First-principles data

- InGaZnO4 in the amorphous phase, O atom (bonded to 1 In and 2 Zn; to 1 In and 3 Zn without the defect; 1.77 Å from the defect) at an O vacancy holding two H (charge +2; as one H on metal and a hydroxyl; the missing O was bonded to 3 In and 1 Ga; nearest metals In at 2.1 Å, In at 2.2 Å, Ga at 2.3 Å, In at 2.4 Å and Ga at 3.4 Å): LAK on r²SCAN geometries (remark: such values missed their lab check; a learned potential made the glass) NQCC C_Q for ¹⁷O 3.60 MHz
- a-InGaZnO (In:Ga:Zn = 1:3:6), O atom (bonded to 1 In, 1 Ga and 1 Zn at 1.80 to 2.11 Å), quenched, defect-free, sample ID 1: r2SCAN (remark: such values missed their lab check; a learned potential made the glass) NQCC C_Q for ¹⁷O 5.73 MHz, EFG asymmetry parameter η 0.34